DFT results

With HSE06 + spin-orbit coupling, we obtain for electrons as charge carriers in SnIn2S (I-42d) a Seebeck coefficient α for a doping density of 1e+18/cm³ at 900 K of -124 μV K⁻¹ and a Seebeck coefficient α for a doping density of 1e+19/cm³ at 900 K of -106 μV K⁻¹.

With HSE06 + spin-orbit coupling, we obtain for electrons as charge carriers in 2H-MoS2 a Seebeck coefficient α for a doping density of 1e+18/cm³ at 900 K of -762 μV K⁻¹, a Seebeck coefficient α for a doping density of 1e+19/cm³ at 900 K of -564 μV K⁻¹, a Seebeck coefficient α for a doping density of 1e+20/cm³ at 900 K of -367 μV K⁻¹ and a Seebeck coefficient α for a doping density of 1e+21/cm³ at 900 K of -176 μV K⁻¹.

With HSE06 + spin-orbit coupling, we obtain for holes in Sn2Zn2Sb3As (C2) a Seebeck coefficient α for a doping density of 1e+18/cm³ at 900 K of -31 μV K⁻¹, a Seebeck coefficient α for a doping density of 1e+19/cm³ at 900 K of 298 μV K⁻¹ and a Seebeck coefficient α for a doping density of 1e+20/cm³ at 900 K of 180 μV K⁻¹.

Calculations on electrons as charge carriers in byströmite (MgSb2O6) with HSE06 + spin-orbit coupling yield a Seebeck coefficient α for a doping density of 1e+18/cm³ at 900 K of -487 μV K⁻¹, a Seebeck coefficient α for a doping density of 1e+19/cm³ at 900 K of -292 μV K⁻¹ and a Seebeck coefficient α for a doping density of 1e+20/cm³ at 900 K of -121 μV K⁻¹.

Calculations on holes in Hg4MgTe5 (I-4m2) with HSE06 + spin-orbit coupling yield a Seebeck coefficient α for a doping density of 1e+18/cm³ at 900 K of -105 μV K⁻¹, a Seebeck coefficient α for a doping density of 1e+19/cm³ at 900 K of 171 μV K⁻¹, a Seebeck coefficient α for a doping density of 1e+20/cm³ at 900 K of 205 μV K⁻¹ and a Seebeck coefficient α for a doping density of 1e+21/cm³ at 900 K of 74 μV K⁻¹.

With r2SCAN + spin-orbit coupling, we obtain for holes in SnCdAg2SeS3 (Cm) (remark: The undoped crystal's own electrons and holes change the coefficient by 10 μV/K or more up to 10¹⁸ per cm³ at 600 K and up to 10¹⁹ at 900 K, and the second set's often at heavier doping and lower temperature too. Those values, of which some even have their sign reversed, hang on the gap, and on giving electrons and holes the same relaxation time. r2SCAN usually makes a gap too narrow. HSE06 gives these bands a gap of 1.14 eV) a Seebeck coefficient α for a doping density of 1e+18/cm³ at 900 K of -149 μV K⁻¹, a Seebeck coefficient α for a doping density of 1e+19/cm³ at 900 K of 366 μV K⁻¹, a Seebeck coefficient α for a doping density of 1e+20/cm³ at 900 K of 349 μV K⁻¹ and a Seebeck coefficient α for a doping density of 1e+21/cm³ at 900 K of 175 μV K⁻¹.

With r2SCAN + spin-orbit coupling, we obtain for holes in NbCu2KS4 (Ama2) a Seebeck coefficient α for a doping density of 1e+18/cm³ at 900 K of 775 μV K⁻¹, a Seebeck coefficient α for a doping density of 1e+19/cm³ at 900 K of 576 μV K⁻¹, a Seebeck coefficient α for a doping density of 1e+20/cm³ at 900 K of 378 μV K⁻¹ and a Seebeck coefficient α for a doping density of 1e+21/cm³ at 900 K of 183 μV K⁻¹.

Calculations on electrons as charge carriers in Sr2Ba2As2O (I4/mmm) with r2SCAN + spin-orbit coupling (remark: The undoped crystal's own electrons and holes change the coefficient by 10 μV/K or more up to 10¹⁸ per cm³ at 900 K, and the second set's often at heavier doping and lower temperature too. Those values hang on the gap, and on giving electrons and holes the same relaxation time. r2SCAN usually makes a gap too narrow. HSE06 gives these bands a gap of 1.07 eV) yield a Seebeck coefficient α for a doping density of 1e+18/cm³ at 900 K of -460 μV K⁻¹, a Seebeck coefficient α for a doping density of 1e+19/cm³ at 900 K of -308 μV K⁻¹ and a Seebeck coefficient α for a doping density of 1e+20/cm³ at 900 K of -137 μV K⁻¹.

With HSE06 + spin-orbit coupling, we obtain for electrons as charge carriers in C4H5LiO6 (P21) a Seebeck coefficient α for a doping density of 1e+18/cm³ at 900 K of -824 μV K⁻¹, a Seebeck coefficient α for a doping density of 1e+19/cm³ at 900 K of -625 μV K⁻¹, a Seebeck coefficient α for a doping density of 1e+20/cm³ at 900 K of -426 μV K⁻¹ and a Seebeck coefficient α for a doping density of 1e+21/cm³ at 900 K of -223 μV K⁻¹.

Calculations on holes in CuDyOSe (P4/nmm) with HSE06 yield a Seebeck coefficient α for a doping density of 1e+18/cm³ at 900 K of 727 μV K⁻¹, a Seebeck coefficient α for a doping density of 1e+19/cm³ at 900 K of 528 μV K⁻¹, a Seebeck coefficient α for a doping density of 1e+20/cm³ at 900 K of 332 μV K⁻¹ and a Seebeck coefficient α for a doping density of 1e+21/cm³ at 900 K of 146 μV K⁻¹.

Calculations on electrons in LiPrGe (P-62m) with r2SCAN + spin-orbit coupling (remark: The undoped crystal's own electrons and holes change the coefficient by 10 μV/K or more up to 10¹⁹ per cm³ at 300 K, up to 10²⁰ at 600 K and up to 10²⁰ at 900 K, and the second set's often at heavier doping and lower temperature too. Those values hang on the overlap, and on giving electrons and holes the same relaxation time. r2SCAN can close a real gap. In the DFT code and without spin-orbit coupling, HSE06 gives these bands no gap) yield a Seebeck coefficient α for a doping density of 1e+18/cm³ at 900 K of -29 μV K⁻¹, a Seebeck coefficient α for a doping density of 1e+19/cm³ at 900 K of -33 μV K⁻¹, a Seebeck coefficient α for a doping density of 1e+20/cm³ at 900 K of -61 μV K⁻¹ and a Seebeck coefficient α for a doping density of 1e+21/cm³ at 900 K of -40 μV K⁻¹.

Calculations on holes in Sc2SrS4 (Pnma) with HSE06 + spin-orbit coupling yield a Seebeck coefficient α for a doping density of 1e+18/cm³ at 900 K of 661 μV K⁻¹, a Seebeck coefficient α for a doping density of 1e+19/cm³ at 900 K of 463 μV K⁻¹, a Seebeck coefficient α for a doping density of 1e+20/cm³ at 900 K of 273 μV K⁻¹ and a Seebeck coefficient α for a doping density of 1e+21/cm³ at 900 K of 121 μV K⁻¹.